An ordered monolayer of the thiol C12H23F3S (R-SH → RS* + ½ H2, R = 12,12,12-trifluorododecyl) on bare (100) surface of TiN (4.48 molecules/nm², 2 per cell) was studied in rev-vdW-DF2 (remark: not checked against measurements), where its monolayer formation energy per molecule from the uncoated substrate and the vapor (negative values favorable) equals -2.13 eV, its areal reaction energy ΔE/A (uncoated surface and gas as reference, ΔE < 0 favorable) equals -9.5 eV/nm² and its substrate work function before coating equals 3.19 eV.
An ordered monolayer of the sulfonic acid C10H5F17O3S (R-SO3H → RSO3* + ½ H2, R = 1H,1H,2H,2H-perfluorodecyl) on pristine (0001) facet of Ru (2.65 molecules/nm², 1 per cell) was studied in optB88-vdW on rev-vdW-DF2 geometries (remark: not checked against measurements), where its monolayer formation energy per molecule from the uncoated substrate and the vapor (negative values favorable) equals -2.90 eV.
An ordered monolayer of the carboxylic acid C5H10O2 (R-COOH → RCOO* + H*, R = butyl, H* on a surface anion) on bare tetragonal SrTiO3(001), TiO2-ended (4.95 molecules per nm², 3 per cell) was studied in BEEF-vdW on rev-vdW-DF2 geometries (remark: not checked against measurements), where its monolayer formation energy per molecule from the uncoated substrate and the vapor (negative values favorable) equals -1.62 eV.
Within optB88-vdW on rev-vdW-DF2 geometries, an ordered monolayer of the alcohol C8H18O (R-OH → RO* + H*, R = octyl, H* on a surface anion) on bare monoclinic ZrO2(-111) (4.51 molecules per nm², 2 per cell) (remark: not checked against measurements; protons moved, so the layer isn't quite the equation's product) is found to have a monolayer formation energy per molecule from the uncoated substrate and the vapor (negative values favorable) of -2.14 eV.
Within r2SCAN+rVV10 on rev-vdW-DF2 geometries, an ordered monolayer of the amine C12H27N (R-NH2 → RNH2*, R = dodecyl) on bare hexagonal La2O3(0001) (4.99 molecules per nm², 2 per cell) (remark: not checked against measurements) is found to have a monolayer formation energy per molecule from the uncoated substrate and the vapor (negative values favorable) of -1.40 eV.
An ordered monolayer of the phosphonic acid C10H6F17O3P (R-PO(OH)2 → RPO3H* + ½ H2, R = 1H,1H,2H,2H-perfluorodecyl) on pristine (110) facet of Cu (2.79 molecules/nm², 1 per cell) was studied in rev-vdW-DF2 (remark: not checked against measurements; a thicker slab binds a little more weakly), where its monolayer formation energy per molecule from the uncoated substrate and the vapor (negative values favorable) equals -2.50 eV and its areal reaction energy ΔE/A (uncoated surface and gas as reference, ΔE < 0 favorable) equals -7.0 eV/nm².
An ordered monolayer of the sulfonic acid C10H5F17O3S (R-SO3H → RSO3* + ½ H2, R = 1H,1H,2H,2H-perfluorodecyl) on pristine (111) facet of Al (3.63 molecules/nm², 1 per cell) was studied in rev-vdW-DF2 (remark: not checked against measurements; a thicker slab binds a little more weakly), where its monolayer formation energy per molecule from the uncoated substrate and the vapor (negative values favorable) equals -2.80 eV and its areal reaction energy ΔE/A (uncoated surface and gas as reference, ΔE < 0 favorable) equals -10.2 eV/nm².
Within r2SCAN+rVV10 on rev-vdW-DF2 geometries, an ordered monolayer of the silanetriol C4H12O3Si (O-H* + R-Si(OH)3 → O-Si(OH)2R* + H2O, R = butyl) on hydroxylated rutile SnO2(110), with 4.7 terminal OH and 4.7 bridging OH per nm² (4.66 molecules/nm², 2 per cell) (remark: not checked against measurements; sensitive to the slab's thickness; the silanes aren't cross-linked; includes a rearrangement of the surface) is found to have a monolayer formation energy per molecule from the uncoated substrate and the vapor (negative values favorable) of -0.71 eV.
An ordered monolayer of the phosphonic acid C6H7O3P (R-PO(OH)2 → RPO3H* + H*, R = phenyl, H* on a surface anion) on bare (110) surface of RuO2 (3.4 molecules/nm², 2 per cell) was studied in BEEF-vdW on rev-vdW-DF2 geometries (remark: not checked against measurements; r2SCAN+rVV10's magnetism here may be an artefact; without spin, though the layer may be magnetic), where its monolayer formation energy per molecule from the uncoated substrate and the vapor (negative values favorable) equals -2.66 eV.
Within r2SCAN+rVV10 on rev-vdW-DF2 geometries, an ordered monolayer of the carboxylic acid C19H38O2 (R-COOH → RCOO* + H*, R = octadecyl, H* on a surface anion) on uncoated rutile-phase TiO2(110) (3.49 molecules/nm², 2 per cell) (remark: not checked against measurements; sensitive to the slab's thickness) is found to have a monolayer formation energy per molecule from the uncoated substrate and the vapor (negative values favorable) of -3.22 eV.
Within BEEF-vdW on rev-vdW-DF2 geometries, an ordered monolayer of the carboxylic acid C19H38O2 (R-COOH → RCOO* + H*, R = octadecyl, H* on a surface anion) on bare (10-10) surface of AlN (3.24 molecules/nm², 1 per cell) (remark: not checked against measurements) is found to have a monolayer formation energy per molecule from the uncoated substrate and the vapor (negative values favorable) of -5.56 eV.
Within r2SCAN+rVV10 on rev-vdW-DF2 geometries, an ordered monolayer of the carboxylic acid C11H5F17O2 (R-COOH → RCOO* + ½ H2, R = 1H,1H,2H,2H-perfluorodecyl) on pristine (111) facet of Au (2.75 molecules/nm², 1 per cell) (remark: not checked against measurements; without the herringbone reconstruction) is found to have a monolayer formation energy per molecule from the uncoated substrate and the vapor (negative values favorable) of -0.60 eV and a substrate work function before coating of 5.28 eV.
Within r2SCAN+rVV10 on rev-vdW-DF2 geometries, an ordered monolayer of the thiol C18H38S (R-SH → RS* + H*, R = octadecyl, H* on a surface anion) on α-Al2O3 (surface orientation (0001), no adsorbates) (2.56 molecules/nm², 1 per cell) (remark: not checked against measurements) is found to have a monolayer formation energy per molecule from the uncoated substrate and the vapor (negative values favorable) of -2.92 eV.
Within BEEF-vdW on rev-vdW-DF2 geometries, an ordered monolayer of the thiol C4H10S (R-SH → RS* + H*, R = butyl, H* on a surface anion) on bare (10-10) surface of GaN (2.43 molecules/nm², 2 per cell) (remark: not checked against measurements) is found to have a monolayer formation energy per molecule from the uncoated substrate and the vapor (negative values favorable) of -2.69 eV.
Within BEEF-vdW on rev-vdW-DF2 geometries, an ordered monolayer of the alcohol C10H5F17O (R-OH → RO* + ½ H2, R = 1H,1H,2H,2H-perfluorodecyl) on bare Ni(111) (2.4 molecules per nm², 1 per cell) (remark: not checked against measurements) is found to have a monolayer formation energy per molecule from the uncoated substrate and the vapor (negative values favorable) of -1.05 eV and a substrate work function before coating of 5.27 eV.
Within rev-vdW-DF2, an ordered monolayer of the carboxylic acid C12H24O2 (R-COOH → RCOO* + H*, R = undecyl, H* on a surface anion) on adsorbate-free wurtzite-structure ZnO(10-10) (4.47 molecules/nm², 3 per cell) (remark: not checked against measurements) is found to have a monolayer formation energy per molecule from the uncoated substrate and the vapor (negative values favorable) of -2.78 eV and an areal reaction energy ΔE/A (uncoated surface and gas as reference, ΔE < 0 favorable) of -12.4 eV/nm².
An ordered monolayer of the phosphonic acid C11H23O3P (R-PO(OH)2 → RPO3H* + ½ H2, R = undec-10-enyl) on pristine (110) facet of W (4.72 molecules/nm², 1 per cell) was studied in rev-vdW-DF2 (remark: not checked against measurements), where its monolayer formation energy per molecule from the uncoated substrate and the vapor (negative values favorable) equals -3.70 eV, its areal reaction energy ΔE/A (uncoated surface and gas as reference, ΔE < 0 favorable) equals -17.5 eV/nm² and its substrate work function before coating equals 5.07 eV.
Within BEEF-vdW on rev-vdW-DF2 geometries, an ordered monolayer of the thiol C11H24S (R-SH → RS* + ½ H2, R = undecyl) on pristine (111) facet of Rh (4.02 molecules/nm², 1 per cell) (remark: not checked against measurements) is found to have a monolayer formation energy per molecule from the uncoated substrate and the vapor (negative values favorable) of -2.24 eV and a substrate work function before coating of 5.36 eV.
Within optB88-vdW on rev-vdW-DF2 geometries, an ordered monolayer of the carboxylic acid C12H25NO2 (R-COOH → RCOO* + ½ H2, R = 11-aminoundecyl) on pristine (111) facet of Pt (3.75 molecules/nm², 1 per cell) (remark: not checked against measurements) is found to have a monolayer formation energy per molecule from the uncoated substrate and the vapor (negative values favorable) of -1.65 eV.
An ordered monolayer of the carboxylic acid C12H24O3 (R-COOH → RCOO* + ½ H2, R = 11-hydroxyundecyl) on pristine (0001) facet of Co (3.81 molecules/nm², 1 per cell) was studied in BEEF-vdW on rev-vdW-DF2 geometries (remark: not checked against measurements), where its monolayer formation energy per molecule from the uncoated substrate and the vapor (negative values favorable) equals -1.50 eV and its substrate work function before coating equals 5.14 eV.
Within r2SCAN+rVV10 on rev-vdW-DF2 geometries, an ordered monolayer of the phosphonic acid C11H25O4P (R-PO(OH)2 → RPO3H* + ½ H2, R = 11-hydroxyundecyl) on bare (110) surface of RuAl (3.99 molecules/nm², 1 per cell) (remark: not checked against measurements; r2SCAN+rVV10's magnetism here may be an artefact) is found to have a monolayer formation energy per molecule from the uncoated substrate and the vapor (negative values favorable) of -2.94 eV and a substrate work function before coating of 4.80 eV.
Within optB88-vdW on rev-vdW-DF2 geometries, an ordered monolayer of the phosphonic acid C18H39O3P (R-PO(OH)2 → RPO3H* + ½ H2, R = octadecyl) on bare WC(0001), ending in W (4.55 molecules/nm², 1 per cell) (remark: not checked against measurements) is found to have a monolayer formation energy per molecule from the uncoated substrate and the vapor (negative values favorable) of -5.12 eV.
An ordered monolayer of the aminosilane C16H37NSi (O-H* + R-SiMe2(NMe2) → O-SiMe2R* + HNMe2, R = dodecyl) on hydroxylated monoclinic-phase HfO2 (001), bridging OH density 7.6 per nm² (2.53 molecules/nm², 2 per cell) was studied in optB88-vdW on rev-vdW-DF2 geometries (remark: not checked against measurements), where its monolayer formation energy per molecule from the uncoated substrate and the vapor (negative values favorable) equals -2.07 eV.
An ordered monolayer of the alcohol C10H5F17O (R-OH → RO* + ½ H2, R = 1H,1H,2H,2H-perfluorodecyl) on pristine (111) facet of Ag (2.32 molecules/nm², 1 per cell) was studied in optB88-vdW on rev-vdW-DF2 geometries (remark: not checked against measurements), where its monolayer formation energy per molecule from the uncoated substrate and the vapor (negative values favorable) equals -0.94 eV.
Within r2SCAN+rVV10 on rev-vdW-DF2 geometries, an ordered monolayer of the sulfonic acid C8H18O3S (R-SO3H → RSO3* + H*, R = octyl, H* on a surface anion) on uncoated rutile-phase GeO2(110) (3.74 molecules/nm², 2 per cell) (remark: not checked against measurements; sensitive to the slab's thickness) is found to have a monolayer formation energy per molecule from the uncoated substrate and the vapor (negative values favorable) of -2.87 eV.
An ordered monolayer of the alkene C13H26O (Ge-H* + R-CH=CH2 → Ge-CH2CH2R*, R = 11-hydroxyundecyl) on (2×1)-reconstructed Ge(100) surface with each dimer atom capped by a single H (3.13 molecules/nm², 1 per cell) was studied in r2SCAN+rVV10 on rev-vdW-DF2 geometries (remark: not checked against measurements), where its monolayer formation energy per molecule from the uncoated substrate and the vapor (negative values favorable) equals -2.46 eV.
An ordered monolayer of the thiol C12H26S (R-SH → RS* + ½ H2, R = dodecyl) on bare θ-TaN(0001), ending in Ta (3.84 molecules/nm², 2 per cell) was studied in rev-vdW-DF2 (remark: not checked against measurements; the uncoated surface has a lower, rebuilt form), where its monolayer formation energy per molecule from the uncoated substrate and the vapor (negative values favorable) equals -3.92 eV and its areal reaction energy ΔE/A (uncoated surface and gas as reference, ΔE < 0 favorable) equals -15.0 eV/nm².
Within rev-vdW-DF2, an ordered monolayer of the phosphonic acid C4H11O3P (R-PO(OH)2 → RPO3H* + H*, R = butyl, H* on a surface anion) on bare MgO(100) (3.25 molecules per nm², 2 per cell) (remark: not checked against measurements) is found to have a monolayer formation energy per molecule from the uncoated substrate and the vapor (negative values favorable) of -2.54 eV and an areal reaction energy ΔE/A (uncoated surface and gas as reference, ΔE < 0 favorable) of -8.3 eV/nm².
An ordered monolayer of the aminosilane C15H36N2Si (O-H* + R-SiMe2(NMe2) → O-SiMe2R* + HNMe2, R = 11-aminoundecyl) on α-quartz SiO2(0001) with 9.7 geminal silanols per nm² (3.25 molecules per nm², 2 per cell) was studied in optB88-vdW on rev-vdW-DF2 geometries (remark: not checked against measurements), where its monolayer formation energy per molecule from the uncoated substrate and the vapor (negative values favorable) equals -1.46 eV.
An ordered monolayer of the amine C12H27N (R-NH2 → RNH2*, R = dodecyl) on bare (100) surface of TiC (5.36 molecules/nm², 1 per cell) was studied in optB88-vdW on rev-vdW-DF2 geometries (remark: not checked against measurements), where its monolayer formation energy per molecule from the uncoated substrate and the vapor (negative values favorable) equals -2.14 eV.
An ordered monolayer of the amine C18H39N (R-NH2 → RNH2*, R = octadecyl) on pristine (111) facet of Ir (4.49 molecules/nm², 2 per cell) was studied in BEEF-vdW on rev-vdW-DF2 geometries (remark: not checked against measurements; a thicker slab probably binds a little more strongly), where its monolayer formation energy per molecule from the uncoated substrate and the vapor (negative values favorable) equals -1.82 eV.
Within optB88-vdW on rev-vdW-DF2 geometries, an ordered monolayer of the carboxylic acid C9H18O2 (R-COOH → RCOO* + ½ H2, R = octyl) on unpassivated (001) face of β-Mo2N (3.69 molecules/nm², 2 per cell) (remark: not checked against measurements; r2SCAN+rVV10's magnetism here may be an artefact; the uncoated surface has a lower, rebuilt form) is found to have a monolayer formation energy per molecule from the uncoated substrate and the vapor (negative values favorable) of -3.24 eV.